When UCrC2 in Pnma is calculated with HSE12, the DOS near E_F (about ±0.4 eV) is 0.334 states/eV per atom.

When Ga substituting for Si (6-fold site) in Ti2MoC2Si in P3m1 (1 in 8) is calculated with mBEEF, the DOS near E_F (about ±0.4 eV) is 0.382 states/eV per atom.

When a neutral Hf vacancy defect (5-fold site) in HfS3SnTe in Cm, monoclinic (periodic cell with 24 atoms) is calculated with rVV10, the DOS near E_F (about ±0.4 eV) is 0.156 states/eV per atom.

When LiW15 in Cmmm, orthorhombic (middle dopant–dopant configuration) is calculated with r2SCAN, the DOS near E_F (about ±0.4 eV) is 0.455 states/eV per atom.